First-principles data

Formula; Case; Method; Remark; Quadrupole coupling C_Q of ¹⁷O [MHz]
am-InGaZnO4; "O atom (bonded to 2 In, 1 Ga and 1 Zn; 3.22 Å from the defect) at interstitial H (charge -1; as H on metal; nearest metals Zn at 1.6 Å, Ga at 1.8 Å, Ga at 2.7 Å, In at 3.1 Å and Ga at 3.3 Å)"; LAK on r2SCAN geometries; "such values missed their lab check; a learned potential made the glass; usually not the lowest form at this charge; the sign means little, as η is near 1"; -2.82